Computed values

- Al6PAs5 in P3m1: PET-OMat-S (machine-learned potential) minimum optical phonon frequency ω_min at the Γ point (imaginary modes negative) 46.73 cm-1
- ordered CdS0.5Te0.25Se0.25 in P1: r2SCAN D_calc 5.238 g/cm3, average nearest-neighbor distance 2.597 Å, lattice parameter a 7.476 Å, cell parameter along the b axis 7.483 Å, cell length c 8.652 Å
- Ta2MoC3 in I4/mmm: PET-OMat-S (machine-learned potential) incompressibility 306 GPa
- ordered In0.75Al0.25P in R3m: PBEsol D_calc 4.269 g/cm3, average nearest-neighbor distance 2.472 Å, lattice parameter a 4.083 Å, cell length c 40.03 Å, average distance from the P site to the atoms in its nearest-neighbour shell 2.498 Å
- Fe2RhCo in P4/mmm: PBE density of states within about 0.2 eV of the Fermi energy 0.803 states/eV per atom, Fermi-surface average of vF 2.966 10⁵ m/s, spin polarization ratio near the Fermi energy -65.67 %, maximum site-projected spin moment 2.953 μB
- VSiC2 in P63mc, -0.75% uniaxial strain along [1-100]: LDA density of states within about 0.2 eV of the Fermi energy 0.517 states/eV per atom
- BiAl3O6 in Cm: PBEsol D_calc 5.598 g/cm3, average nearest-neighbor distance 1.873 Å, lattice parameter a 11.69 Å, cell parameter along the b axis 2.936 Å, cell length c 6.960 Å, β (conventional cell) 106.5 degrees
- Zr5Nb3 in Pm: r2SCAN (remark: doubtful: it includes the strain energy of another functional's geometry) formation energy from the elements 0.21 eV atom⁻¹
- ordered Ga0.625Al0.375As0.25Sb0.75 in Pm: PET-OMat-S+D3(BJ) (machine-learned potential) incompressibility 54 GPa
- cesium silver indium chloride double perovskite, -1% strain applied along the [111] axis: PBEsol (remark: doubtful) total (electronic + ionic) dielectric constant 9.8
- InAlPAs in P3m1: PBE+rVV10L (remark: doubtful: it includes the strain energy of another functional's geometry) formation energy from the elements -0.32 eV atom⁻¹
- ordered Sn0.5Si1.5GeC in Cm: PBE density of states within about 0.2 eV of the Fermi energy 0.086 states/eV per atom